Computed values

Within DFT (PBEsol), hexagonal Zr$_3$InN$_2$ (space group P6$_3$/mmc) is found to have an average volume per atom of 15.3 A^3/atom.